Calculated properties

compound & symmetry & case & functional & magnetization M [μB per atom] \\
\hline
TiCu$_{2}$Al & P4/mmm, No. 123 & - & PBEsol+SOC & 0.16 \\
TiAg & Pmma, No. 51 & - & DFT-r2SCAN & 0.65 \\
MnCo$_{2}$ & Fmmm, No. 69 & - & DFT (LDA) & 1.62 \\
Rh6FeIr & P-6m2 & 1 + 1 superlattice & WC & 0.52 \\
HfTiCo2Pd2In2 & P4mm & 1 + 1 superlattice & v2-sregTM & 0.21 \\
YCrO$_{4}$ (yttrium chromate(V)) & I4$_{1}$/amd, No. 141 & - & DFT-r2SCAN & 0.17 \\
FeCoSi & Pnma, No. 62 & - & optPBE-vdW & 0.73 \\
GdLuO$_{3}$ & P3m1, No. 156 & 1/1 superlattice & DFT-PBEsol & 1.40 \\
Cr$_{3}$Fe$_{3}$N$_{2}$ & P321, No. 150 & 1/1 superlattice & mBEEF & 1.14 \\
cubic Laves phase ZrMn$_{2}$ & - & - & SOGGA & 0.47 \\
FePt4Pd3 & I4/mmm & - & DFT (LDA) & 0.00 \\
Y2Co3Ru3Ni4 & P6/mmm & 2 + 2 superlattice & DFT-r2SCAN & 0.50 \\
MnFePtNi$_{3}$ & Pmmm, No. 47 & 1/1 superlattice & OFR2 & 1.42 \\
Ti$_{2}$TaWMo$_{2}$Co$_{2}$ & Pmm2, No. 25 & 1/1 superlattice & DFT-PBEsol & 0.16 \\
HfVSe$_{2}$S$_{2}$ & P3m1, No. 156 & 4/4 superlattice & rVV10 & 0.18 \\
CdI2-type vanadium ditelluride & - & - & rev-vdW-DF2 & 0.25 \\